Simulation summary

Formula, Space group, Case, Functional, Volume [Å³ per atom]
YScO4, Cm, at 9 GPa, PBEsol, 11.0